Simulation summary

1. Nb2BN in Cmcm: isotropic Eliashberg theory in r²SCAN isotropic Migdal–Eliashberg critical temperature 3.4 K
2. CuNiV4O12 (copper nickel vanadium oxide) in C2: r²SCAN+U, with HSE06's ε∞ wavenumber of the highest vibrational mode at the Brillouin zone center with TO–LO splitting 1041 cm-1, static birefringence Δn(0) 0.92
3. chalcopyrite ZnGeP2 in I-42d: Kwant, on bands from HSE06 with spin-orbit coupling (remark: or more, for an indirect gap, without phonons) zero-bias tunnelling resistance-area product R0A 5 log₁₀ of Ω cm²
4. ScAl3N4 in Pmn21: DFT (r2SCAN) mass density 3.35 g/cm^3, ΔE vs. competing phases 112 meV/atom, cohesive energy 5.90 eV per atom
5. SrCa3O4 in Pm-3m: ensemble Monte Carlo (on r²SCAN's valleys corrected by HSE06) electron drift mobility in the field direction from Monte Carlo simulation 60 cm²/(V s), average energy per electron in an electric field of 300 kV/cm 0.056 eV, transient electron drift velocity averaged over the initial 50 nm at 300 kV/cm 0.832 10⁷ cm/s, electron drift velocity at 300 kV/cm 0.85 10⁷ cm/s
6. BaGeTeO6 in P312, temperature: 300: hybrid DFT (HSE06) lattice thermal cond. κ_latt ∥ c (T = 300 K, HSE06, Boltzmann eq.) 4.26 W/(m K)
7. Mg-Zr-In compound MgZr5In3 in P63/mcm: DFT (r2SCAN) magnetic moment per atom 0.0 μ_B/atom
8. AgCdInSe3 (silver cadmium indium selenide) in Cm: r²SCAN+rVV10 mass density 5.67 g/cm^3, ΔE vs. competing phases 14 meV/atom, cohesive energy 3.10 eV per atom
9. Mg2HgZn2Se5 (magnesium mercury zinc selenide) in I-4m2: r²SCANh computed lowest direct bandgap 1.95 eV, computed Eg (with SOC) 1.85 eV, mass density 5.08 g/cm^3, ΔE vs. competing phases 16 meV/atom
10. La4B2N5 in C2/m: DFT (r2SCAN) reflectance difference between polarizations at 633 nm 9 points
11. ordered Mg0.75Cd0.25Te in P-43m: r²SCAN+rVV10 modulus of rigidity 13 GPa, tensile modulus 36 GPa
12. Mn3FeS6 in P1: DFT (r2SCAN) magnetic moment per atom 0.1 μ_B/atom
13. Na4Sr2MgSi2N6 in C2/m: DFT (r2SCAN) ΔHf -0.8 eV per atom
14. Tl4Ca3O9 in Cm: r²SCAN0 volume 14 Å³ per atom
15. Li5Ni3Ti2O10 in P-1, temperature: 300: hybrid DFT (HSE06) four-phonon scattering fraction for heat-carrying phonons at 300 K (BTE, HSE06) 9.3 %, mean free path above which phonons carry half of the heat at 300 K (Boltzmann transport, HSE06) 30.7 nm
16. Cd4ZnS5 in R3m: r²SCAN+rVV10 mass density 4.70 g/cm^3, ΔE vs. competing phases 24 meV/atom, cohesive energy 3.04 eV per atom